Simulation summary

| formula | space group | system | functional | remark | result | measured |
|---|---|---|---|---|---|---|
| HfZrSn | P-62m | (10-10) surface, 13.3 Å film | DFT-HSE06 | - | DOS within ~0.2 eV of EF 0.525 states/eV per atom | - |
| Cu2SiSe3 | Imm2 | neutral Se-on-Cu antisite, 30-atom cell | r²SCAN+SOC | - | DOS within ~0.4 eV of EF 0.286 states/eV per atom | - |
| KNaC2 (010) surface | No. 62 | 8.2 Å thick film | r²SCAN+D3(BJ)-ATM | - | IP 4.9 eV | - |
| tavorite LiCoSO4F | - | substitutional Fe impurity at the Co site (Fe_Co) (site 1 of 2), 1 out of 4 | DFT-HSE06 | - | ΔE_sub -0.1 eV | - |
| rutile TiO2 | P42/mnm | - | r²SCAN+rVV10 | doubtful: it includes the strain energy of another functional's geometry | formation enthalpy -3.4 eV per atom | formation enthalpy = -218 kcal/mol (rutile, 298 K) |
| SrZn3Sb3 | No. 148 | neutral Zn self-interstitial (Zn_i), supercell of 28 atoms | DFT-PBEsol | - | DOS within ~0.4 eV of EF 0.231 states/eV per atom | - |
| CdZnTe2 | No. 160 | substitutional In impurity at the Zn site (In_Zn), 1 out of 7 | optB88-vdW+U | doubtful | M_tot per cell 0.003 μB; maximum local spin moment 0.000 μB | - |
| V3Mo2Ru (110) surface | No. 123 | 4.3 Å thick film | DFT-HSE06 | doubtful: it includes the strain energy of another functional's geometry | surface energy σ 3.1 J/m2 | - |